Calculated properties

| Formula | Space group | Method | Result |
|---|---|---|---|
| tetragonal Cu$_{2}$SiF$_{6}$ | I4/m, No. 87 | r²SCAN+U | volumetric mass density 3.84 g/cm3 |
| PbSnP4N8 | R3m | r²SCAN+rVV10 | calculated band gap E$_{g}$ 3.11 eV |
| orthorhombic MgK$_{2}$Br$_{4}$ | Pbam, No. 55 | r²SCAN+rVV10 | mean atomic volume 30.9 Å³/atom |
| tetragonal SnMgNaKSe$_{4}$ | P422, No. 89 | r²SCAN+rVV10 | energy relative to competing phases 34 meV/atom |